HSE06-D3(BJ)//r²SCAN+rVV10 gives the reaction PCl3(g) → PCl2* + Cl* (dissociative adsorption; the two halves go to opposite ends of two neighbouring dimers) at whichever two nearby dimer atoms give the lowest path (bare Si and bare Si) on clean Si(001)-(2×1) surface (2.36 nm² slab cell) (remark: not checked against measurements) a precursor-state adsorption energy before reaction (negative = bound) of -1.19 eV, a reaction energy relative to the separated reactants of -3.05 eV and an E_rxn at the most stable site found (product vs. separated reactants) of -3.31 eV.

r²SCAN+rVV10 gives the etch step (*O)2SiF2 + HCl(g) → (*O)SiClF2 + *OH (HCl breaking the Si-O back bond; once the site has reacted with 1 HF) on amorphous SiO2 with a surface OH concentration of 4.1 × 10¹⁴ cm⁻² (one Si at the site coordinated before the step to F at 1.57 and 1.58 Å and O at 1.59 and 1.61 Å, 1.45 nm² simulation cell) (remark: not checked against measurements; one patch of a glass that a learned potential made; one site of one small amorphous model; the surface is metastable, as it has a lower form) an adsorption energy of the unreacted molecule (negative = exothermic) of -0.42 eV, a reaction energy from the separated reactants to the product of -0.03 eV and a reaction energy ΔE = E(product) − E(separated reactants), most favorable site found of -0.13 eV.

r²SCAN+rVV10 gives the reaction GeH4(g) + H* → GeH3* + H2(g) (exchange with a surface group; the molecule's Ge atom gives one of its own H atoms to the leaving group, and takes the surface's) at a surface Ge atom next to Ge on Si(001)-(2×1)-H surface (2.36 nm² slab cell) (remark: not checked against measurements) a precursor-state adsorption energy before reaction (negative = bound) of -0.19 eV, an E_rxn (separated products vs. separated reactants) of -0.42 eV, a reaction energy excluding product desorption (separated reactants to adsorbed products) of -0.44 eV and an E_des of the gaseous product of 0.02 eV.